Calculated properties

Ti2Ge (space group I4/mcm, #140), (101)-oriented surface, 15.6 Å thick layer; HSE06; density of states within about 0.2 eV of the Fermi level 0.391 states/eV per atom
Sn2HfS3Se3, nanosheet; PBEsol; ionization potential 5.93 eV
K2HSBr (space group P21/m, #11); PBEsol; transverse speed of sound in a polycrystal 1.654 km/s; elastic Debye temperature 182.6 K
Sc5TiAs6 (space group C2/m), neutral As interstitial, 36-atom cell, from the pure elements; LDA (remark: doubtful: it includes the strain energy of another functional's geometry); formation energy 3.02 eV